Task: estimate the PET-MAD-S 1.6 (machine-learned potential) result for hexagonal close-packed lutecium.
Answer: bulk modulus B_0 42 GPa
Experimentally, Lu (P63/mmc) has a bulk modulus of 47.6 GPa (hcp, 300 K).